DFT results

Compound; Space group; System; Method; Result
Sc₆AuIn₃; P2₁/m, #11; 197Au Mössbauer resonance; r2SCAN; "Au quadrupole splitting -2.11 mm/s; principal EFG component V_zz at the Au site -19.1 ×10²¹ V/m²; η_Q(Au) 0.50"
RbAgAu₂S₂; C2/m, #12; 197Au Mössbauer resonance; r²SCAN+rVV10; "Au quadrupole splitting -5.14 mm/s; principal EFG component V_zz at the Au site -48.3 ×10²¹ V/m²; η_Q(Au) 0.14"
ScHfAu₂; P4/mmm, #123; 197Au Mössbauer resonance; r2SCAN; "Au quadrupole splitting 0.93 mm/s; principal EFG component V_zz at the Au site 7.61 ×10²¹ V/m²; η_Q(Au) 0.97"
EuIrP; P2₁3, #198; 193Ir Mössbauer resonance; r2SCAN; "Ir quadrupole splitting 5.27 mm/s; principal EFG component V_zz at the Ir site 34.2 ×10²¹ V/m²; η_Q(Ir) 0.00"
FrIrTeO₆; Imma, #74; 193Ir Mössbauer resonance; r2SCAN; "Ir quadrupole splitting -4.91 mm/s; principal EFG component V_zz at the Ir site -30.9 ×10²¹ V/m²; η_Q(Ir) 0.43"
LaAuN; P4/nmm, #129; 197Au Mössbauer resonance; r2SCAN; "Au quadrupole splitting -2.79 mm/s; principal EFG component V_zz at the Au site -26.3 ×10²¹ V/m²; η_Q(Au) 0.00"
BaCaAu₂Al₂; P3̄m1, #164; 197Au Mössbauer resonance; r2SCAN; "Au quadrupole splitting 2.36 mm/s; principal EFG component V_zz at the Au site 22.3 ×10²¹ V/m²; η_Q(Au) 0.00"
YIrGa₄; Cmcm, #63; 193Ir Mössbauer resonance; r2SCAN; "Ir quadrupole splitting 1.93 mm/s; principal EFG component V_zz at the Ir site 12.2 ×10²¹ V/m²; η_Q(Ir) 0.36"
Ag3IrI2Cl6; C2/m; 193Ir Mössbauer spectrum; r²SCAN+rVV10; "Ir quadrupole splitting 1.10 mm/s; principal EFG component V_zz at the Ir site 6.79 ×10²¹ V/m²; η_Q(Ir) 0.56"
PbAu₂Cl₈; I422, #97; 197Au Mössbauer resonance; r²SCAN+rVV10; "Au quadrupole splitting 0.13 mm/s; principal EFG component V_zz at the Au site 1.10 ×10²¹ V/m²; η_Q(Au) 0.88"
ordered AuIn₁.₅Ga₄.₅; Immm, #71; 197Au Mössbauer resonance; r2SCAN; "Au quadrupole splitting 1.49 mm/s; principal EFG component V_zz at the Au site 14.0 ×10²¹ V/m²; η_Q(Au) 0.15"
Y₃AuZn₃; Imm2, #44; 197Au Mössbauer resonance; r2SCAN; "Au quadrupole splitting 4.02 mm/s; principal EFG component V_zz at the Au site 37.1 ×10²¹ V/m²; η_Q(Au) 0.35"
CaIr₂Al₂; P4/mbm, #127; 193Ir Mössbauer resonance; r2SCAN; "Ir quadrupole splitting 4.79 mm/s; principal EFG component V_zz at the Ir site 27.0 ×10²¹ V/m²; η_Q(Ir) 0.99"
Ca₈AgAu₂; Cm, #8; 197Au Mössbauer resonance; r2SCAN; "Au quadrupole splitting -1.13 mm/s; principal EFG component V_zz at the Au site -10.3 ×10²¹ V/m²; η_Q(Au) 0.44"
Ca₂AuGa₅; Cmcm, #63; 197Au Mössbauer resonance; r2SCAN; "Au quadrupole splitting 3.45 mm/s; principal EFG component V_zz at the Au site 32.5 ×10²¹ V/m²; η_Q(Au) 0.08"
TiRhAu; Imm2; 197Au Mössbauer spectrum; r2SCAN; "Au quadrupole splitting -2.29 mm/s; principal EFG component V_zz at the Au site -21.2 ×10²¹ V/m²; η_Q(Au) 0.34"
PdAg2Au; I4/mmm; 197Au Mössbauer spectrum; r2SCAN; "Au quadrupole splitting 0.82 mm/s; principal EFG component V_zz at the Au site 7.75 ×10²¹ V/m²; η_Q(Au) 0.00"
Mg₅AuGa₄; P4/mmm, #123; 197Au Mössbauer resonance; r2SCAN; Au quadrupole splitting -0.07 mm/s
SrAu2S2; I41/amd; 197Au Mössbauer spectrum; r²SCAN+rVV10; "Au quadrupole splitting -5.23 mm/s; principal EFG component V_zz at the Au site -48.4 ×10²¹ V/m²; η_Q(Au) 0.34"
Rh₂AuAl₃; P4/mmm, #123; 197Au Mössbauer resonance; r2SCAN; "Au quadrupole splitting 0.65 mm/s; principal EFG component V_zz at the Au site 6.15 ×10²¹ V/m²; η_Q(Au) 0.00"
La₂IrPd₃Si₄; P4̄m2, #115; 193Ir Mössbauer resonance; r2SCAN; "Ir quadrupole splitting -1.85 mm/s; principal EFG component V_zz at the Ir site -12.0 ×10²¹ V/m²; η_Q(Ir) 0.00"
Ca₂CoIrO₆; P1̄, #2; 193Ir Mössbauer resonance; r2SCAN; "Ir quadrupole splitting 0.51 mm/s; principal EFG component V_zz at the Ir site 2.96 ×10²¹ V/m²; η_Q(Ir) 0.85"
Y4Ni3Ir; Pmm2; 193Ir Mössbauer spectrum; r2SCAN; "Ir quadrupole splitting 2.49 mm/s; principal EFG component V_zz at the Ir site 16.1 ×10²¹ V/m²; η_Q(Ir) 0.13"
Mg₄IrSn; P1̄, #2; 193Ir Mössbauer resonance; r2SCAN; "Ir quadrupole splitting -4.96 mm/s; principal EFG component V_zz at the Ir site -29.7 ×10²¹ V/m²; η_Q(Ir) 0.72"
Y₂ScAuC; P4/mmm, #123; 197Au Mössbauer resonance; r2SCAN; "Au quadrupole splitting 3.00 mm/s; principal EFG component V_zz at the Au site 28.3 ×10²¹ V/m²; η_Q(Au) 0.00"
Pt₃AuB; C2/m, #12; 197Au Mössbauer resonance; r2SCAN; "Au quadrupole splitting 1.29 mm/s; principal EFG component V_zz at the Au site 11.8 ×10²¹ V/m²; η_Q(Au) 0.39"
Tb₂AuAl₆Si₄; R3̄m, #166; 197Au Mössbauer resonance; r2SCAN; "Au quadrupole splitting 0.85 mm/s; principal EFG component V_zz at the Au site 7.97 ×10²¹ V/m²; η_Q(Au) 0.00"
NiAuIn₂; Imm2, #44; 197Au Mössbauer resonance; r2SCAN; "Au quadrupole splitting 1.52 mm/s; principal EFG component V_zz at the Au site 12.7 ×10²¹ V/m²; η_Q(Au) 0.92"
SrMnIrAs₂; I4̄m2, #119; 193Ir Mössbauer resonance; r2SCAN; "Ir quadrupole splitting 1.37 mm/s; principal EFG component V_zz at the Ir site 8.87 ×10²¹ V/m²; η_Q(Ir) 0.01"
Ca₂AgAu₂; P4/mbm, #127; 197Au Mössbauer resonance; r2SCAN; "Au quadrupole splitting 2.02 mm/s; principal EFG component V_zz at the Au site 18.9 ×10²¹ V/m²; η_Q(Au) 0.21"
PtAu2Sn6; P-31m; 197Au Mössbauer spectrum; r2SCAN; "Au quadrupole splitting -0.41 mm/s; principal EFG component V_zz at the Au site -3.90 ×10²¹ V/m²; η_Q(Au) 0.00"
IrAu₂Sn₆; Immm, #71; 197Au Mössbauer resonance; r2SCAN; Au quadrupole splitting -0.08 mm/s